First-principles data

Calculations on a Mg_Zr-Cl_O pair in monoclinic zirconium dioxide with r2SCAN meta-GGA (remark: the host may rearrange around Cl_O–Mg_Zr(+1)) yield a metastable transition level above valence band (+2/+1) of -0.36 eV and a metastable transition level above valence band (+1/0) of 0.66 eV. With PBE0, we obtain for a W_Hf center in o-hafnia (space group Pca2₁, No. 29) a metastable transition level above valence band (-1/-2) of 5.64 eV and a metastable transition level above valence band (-2/-3) of 5.50 eV.